First-principles data

TaNbO₅ [No. 6]; HSE06; calculated minimum direct band gap 4.106 eV
TaTeSe, two-dimensional structure; PBEsol; DOS within ~0.2 eV of EF 0.903 states/eV per atom
IrCo₁₂Ga₂Sn [No. 123]; PBE; calculated gap between occupied and unoccupied bands at the sampled k-points (may overestimate the band gap, reported as 0 below 0.1 eV) 0.00 eV
HfSnSe₄ [No. 164]; optB88-vdW; harmonic average of the effective mass of holes over crystal directions 0.500 m_0
ordered CdTe₀.₂₅S₀.₇₅ [No. 215], +2.4% uniaxial strain along [111]; PBE+D3(BJ); harmonic average of the effective mass of holes over crystal directions 0.232 m_0
BaSrIrO₄ [No. 107], +4.5% shear strain between [100] and [001]; PBEsol; calculated band gap 0.0 eV
Sr3Ca3Au2ZnHg [Amm2], +2.4% biaxial strain in the (001) plane; PBEsol; energy difference ΔE with respect to the unstrained lattice 5.989 meV/atom; ⟨σ∥⟩ (tension positive) 1.278 GPa
CaSn [Cmcm]; LDA (remark: doubtful); mean Fermi velocity ⟨vF⟩ 3.855 10⁵ m/s
TiW₃C₂N₂ [No. 156]; PET-OMAD-S (machine-learned potential); Hill-averaged shear modulus GH 199.1 GPa; VRH Young's modulus 495.8 GPa; C11 580.9 GPa; C12 179.4 GPa; C13 177.2 GPa; C33 702.0 GPa
ScAlO3 [R32]; MACE-MPA-0+D3(BJ) (machine-learned potential); lowest q = 0 optical phonon frequency ν_opt (minus sign if imaginary) 203.6 cm-1
La2RuAlO6 [P4/mmm]; PBE; magnetization M 0.1 μ_B/atom
PtNiGe₂ [No. 26]; PET-MAD-S 1.6 (machine-learned potential); cell volume per atom 15 Å³ per atom
Tl₃AsSe₂S [No. 8], +1.6% uniaxial strain along [001]; PBE (remark: without LO-TO splitting); highest-frequency Γ mode without LO–TO splitting 324 cm-1
hafnium disulfide [No. 186]; PBE (remark: doubtful: it includes the strain energy of another functional's geometry); energy relative to the 1T phase 0.130 meV/atom
ordered MoSe₁.₅Te₀.₅ [No. 156], -1.5% uniaxial strain along [0001]; PBE+D3(BJ); lowest q = 0 optical phonon frequency ν_opt (minus sign if imaginary) 34.12 cm-1
Ge2Sc2Te5 [P-3m1], P-3m1 order with 29% unlike pairs; vdW-DF-cx; calculated band gap 0.6 eV
W₃ReO₁₂ [No. 229]; PBEsol (remark: doubtful); DOS within ~0.4 eV of EF 0.128 states/eV per atom
In3AlO6 [R3]; PBE (remark: doubtful); harmonic average of the effective mass of holes over crystal directions 1.681 m_0
ordered Hg₀.₅Cd₀.₅Se₀.₅Te₀.₅ [No. 160]; RPBE; formation energy per atom -0.4 eV atom⁻¹
HfTiO4 [P-421m], -1.2% biaxial strain in the (001) plane; SevenNet-0 (machine-learned potential); cell volume per atom 12 Å³ per atom
ordered Mg₀.₂₅Cd₀.₅Zn₀.₂₅Te [No. 8], +4.5% shear strain between [100] and [010]; r2SCAN; harmonic average of the effective mass of holes over crystal directions 0.295 m_0; energy difference ΔE with respect to the unstrained lattice 2.514 meV/atom; shear stress component 0.539 GPa
Na₂Mn₂AsBi [No. 99]; PBE; formation energy per atom -0.1 eV atom⁻¹
Bi₂AuCuS₄ [No. 6], +0.75% biaxial strain in the (001) plane; PBEsol; cell length a 6.433 Å; b lattice parameter 4.031 Å; c-axis lattice parameter 6.927 Å; theoretical density 7.458 g/cm³; average nearest-neighbor distance ⟨dNN⟩ 2.459 Å; minimum first-shell distance around Bi 2.741 Å
Ge₂Si₄C [No. 8], -2% biaxial strain in the (010) plane; LDA (remark: doubtful); energy difference ΔE with respect to the unstrained lattice 10.71 meV/atom